DFT results

## Ag$_{11}$V$_{12}$O$_{36}$ (C2)
r2SCAN+U results
V/N: 14.5 A^3/atom